Formula	Space group	Case	Functional	Remark	Result
homogeneous gas-phase abstraction Al(CH3CH(CH3)O)(CH3)2 + O ⟶ Al(CH3CH(CH2)O)(CH3)2 + OH	-	-	ωB97M-V//ωB97X-D3(BJ)	-	298 K reaction enthalpy -1.0 kJ/mol; Gibbs free energy change for the reaction at 100 °C and 1 bar -9.7 kJ/mol; Gibbs free energy change for the reaction at 200 °C and 1 bar -12.6 kJ/mol; Gibbs free energy change for the reaction at 300 °C and 1 bar -15.6 kJ/mol; Gibbs free energy change for the reaction at 400 °C and 1 bar -18.7 kJ/mol
amorphous SnO2	-	one Kr atom, at one cell's lowest site, centred 1.86 Å from the nearest atom of the undisturbed glass, closest contact Kr to O 2.63 Å, at rest	r2SCAN+rVV10	a learned potential made the glass	Bader effective charge of krypton 0.00 e; maximum atomic displacement of the glass 0.77 Å; strain energy stored in the glass 1.21 eV
cubic aluminum	Fm-3m, no. 225	Sn randomly substituted for Al, N_defects/N_sites = 5.8/100	r2SCAN on PBEsol geometries	-	approx. Al share of PDOS(E_F) 82 %; approx. Sn share of PDOS(E_F) 18 %
amorphous In-Ga-Zn oxide (In:Ga:Zn = 2:1:1)	-	O atom (neighbours Zn at 2.05 Å (which has 4 O), In at 2.16 Å (5 O), In at 2.16 Å (5 O), In at 2.38 Å (6 O); 2.57 Å from the defect) at an O vacancy holding one H (charge -1; as H on metal; the missing O was bonded to 1 Ga and 2 Zn; nearest metals Zn at 1.6 Å, Ga at 1.6 Å, Zn at 2.6 Å, Zn at 2.7 Å and Zn at 3.4 Å)	r²SCAN	not checked against measurements; a learned potential made the glass; it may ionize in a larger cell; metals trap two of the electrons, and in HSE06 such forms are almost never as stable as charge +1; without the cell's charged background, about 0.2 eV higher per unit of positive charge; with the core hole its sign may differ	initial-state O 1s binding energy relative to the average for oxygen in the defect-free film -0.22 eV; initial-state O 1s core-level binding energy shift relative to the same atom in the defect-free structure -0.35 eV